Task: estimate the v2-sregTM result for the neutral point defect V(Se) in Sc₂Se (space group No. 164) (27-atom host supercell).
Answer: density of states within about 0.4 eV of the Fermi level 1.199 states/eV per atom

Task: estimate the HISS+SOC result for Na₂TlAs (space group No. 11).
Answer: calculated smallest direct gap 0.723 eV

Task: estimate the PBEsol result for the point defect S(N) (site 1 of 3) in SrMg₂CrN₄ (space group No. 31) (1 out of 16).
Answer: substitution energy -0.28 eV

Task: estimate the PBEsol result for the point defect Er(Mg) (4-fold site) in Mg₃Nb₆O₁₁ (space group No. 164) (1 out of 6).
Answer: lattice constant a 6.054 Å, lattice constant c 7.518 Å, mean distance from the doped site to its 4 nearest neighbours 2.120 Å and change in volume per atom 1.886 %

Task: estimate the PBEsol result for PuGa₃ (space group No. 166).
Answer: density of states within about 0.4 eV of the Fermi level 1.248 states/eV per atom and largest spin moment on one atom 4.868 μB

Q: What does PET-OMat-S (machine-learned potential) give for the neutral point defect V(Cu) in Ti₂CuAl₃ (space group No. 166) (relative to the pure elements, supercell of 48 atoms)?
A: The formation energy is 1.58 eV.

Q: What does PBEsol give for Hf₆GaBi₂ (space group No. 189) (remark: without LO-TO splitting)?
A: The highest zone-center phonon is 274 cm-1.

Task: estimate the PBEsol+D3(BJ) result for the point defect Pb(Al) in Rh2O3(II)-type Al₂O₃ (1 out of 16) (remark: doubtful: it includes the strain energy of another functional's geometry).
Answer: substitution energy 7.72 eV

Task: estimate the PBEsol result for the (11-20) facet of NbMoRuC (space group No. 187) (7.5 Å thin film).
Answer: density of states within about 0.2 eV of the Fermi level 0.776 states/eV per atom

Q: What does HSE06 give for the point defect Ag(Hg) in ordered Cd₀.₂₅Hg₀.₂₅Zn₀.₅Se (space group No. 6) (1 out of 4)?
A: The calculated widest gap near the Fermi level is 1.143 eV and the calculated gap between filled and empty levels is 0.000 eV.

Task: estimate the MS0 result for Nb substituting for Sc in thortveitite (Sc2Si2O7) (space group C2/m) (1 in 6).
Answer: net spin moment of the cell 2 μB and largest spin moment on one atom 1.495 μB

Task: estimate the HISS result for the neutral point defect Ir(Sn) in BaIr₂GaSn (space group No. 129) (30-atom host supercell).
Answer: density of states within about 0.4 eV of the Fermi level 0.361 states/eV per atom

Q: What does PBEsol+DMFT give for NiCu (space group No. 51)?
A: The largest lasting moment of a d shell in the paramagnet is 0.286 μB, the largest instantaneous moment of a d shell is 0.999 μB and the mass enhancement of the quasiparticles is 2.022.

Q: What does r2SCAN+rVV10+SOC give for Ta₈Cr (space group No. 139)?
A: The density of states within about 0.4 eV of the Fermi level is 1.212 states/eV per atom.

Q: What does PBEsol give for a neutral Ir vacancy in LaIrAl (space group Pnma) (24-atom cell, from the pure elements)?
A: The formation energy is 2.07 eV.

Q: What does r2SCAN give for the neutral point defect In(Ga) (site 2 of 5) in InGa₅P₂As₄ (space group No. 8) (relative to the pure elements, supercell of 36 atoms)?
A: The formation energy is 0.28 eV.

Q: What does PBEsol give for a film with its surfaces parallel to the (001) planes of Ti₅MoMn₆ (≈12-Å-thick layer, film plane {110} in the underlying cubic frame, outermost Ti exchanged for Hf)?
A: The magnetic moment is 0.40 μB/atom.

Q: What does LDA give for a (11-20) film of KNaGe2As2 (about 8 Å thick, with Ag for the outermost Na) (remark: doubtful: the cells may differ in a second way, such as a distortion that only some of them made, so their differences needn't come from the stated change)?
A: The electron affinity is 2.95 eV.

Q: What does r2SCAN give for the point defect Pd(Ir) in pyrite IrO₂ (1 out of 16)?
A: The lattice constant a is 4.883 Å, the mean distance from the doped site to its 6 nearest neighbours is 2.050 Å and the change in volume per atom is 0.104 %.

Task: estimate the PBEsol result for the neutral point defect V(Ga) (site 2 of 3) in Ga₂AlN₃ (space group No. 115) (48-atom host supercell).
Answer: net spin moment of the cell 1 μB and largest spin moment on one atom 0.195 μB

Q: What does HISS give for the (11-20) surface of K2AgCoH6 (space group P-3m1) (11.2 Å film)?
A: The calculated band gap is 3.66 eV.

Task: estimate the HSE06 result for a film with its surfaces parallel to the (100) planes of MoRu₂Ni (~8 Å slab cut parallel to the {11-20} planes of the hexagonal parent structure).
Answer: density of states within about 0.2 eV of the Fermi level 0.731 states/eV per atom

Q: What does vdW-DF2 give for the point defect Pd(Pt) (next to 2 Co, 4 Fe, 2 Ni and 4 Pt) in Fe₄Co₂Pt₅Ni₅ (space group No. 38) (1 out of 10) (remark: doubtful: it includes the strain energy of another functional's geometry)?
A: The substitution energy is 0.18 eV.

Q: What does HSE06 give for the (010) facet of BaPdCl₄ (space group No. 60) (18.6 Å thin film)?
A: The mean distance to the nearest neighbour is 2.448 Å, the distance between the film's outermost nuclei is 16.93 Å and the shortest distance between two atoms is 2.305 Å.

Q: What does MACE-MPA-0 (machine-learned potential) give for the neutral point defect V(Ga) in Fe₂NiGa (space group No. 123) (relative to the pure elements, supercell of 32 atoms)?
A: The formation energy is 2.43 eV.

Q: What does r2SCAN give for a neutral Mg vacancy in MgScTiS4 (space group Imma) (28-atom cell, from the pure elements)?
A: The formation energy is 2.33 eV.

Q: What does rev-vdW-DF2 give for a two-dimensional structure of HfSn₂Se₆ (space group No. 162) (1-layer slab)?
A: The ionization potential is 6.23 eV.

Task: estimate the r2SCAN result for Cu₆AsPS₄Se₄ (space group No. 38).
Answer: density of states within about 0.4 eV of the Fermi level 0.173 states/eV per atom and energy of mixing from Cu3AsS2Se2 and Cu3PS2Se2 in the Fmm2 structure 3.148 meV/atom

Q: What does r2SCAN+rVV10 give for NbSn₂ (space group No. 140) (remark: doubtful: it includes the strain energy of another functional's geometry)?
A: The formation energy is -0.13 eV/atom.

Q: What does r2SCAN give for the (100) surface of SrScAs (space group P4/nmm) (10.6 Å film)?
A: The calculated band gap is 0.00 eV.

Q: What does r2SCAN give for the neutral point defect Si(Sn) (site 4 of 5) in ordered Sn₀.₅Ge₀.₄Si₀.₁ (space group No. 8) (30-atom host supercell)?
A: The density of states within about 0.4 eV of the Fermi level is 0.060 states/eV per atom.

Task: estimate the PBEsol result for a neutral N vacancy (site 2 of 2) in Ti8CN4 (space group R-3m) (26-atom cell, from the pure elements).
Answer: formation energy 4.73 eV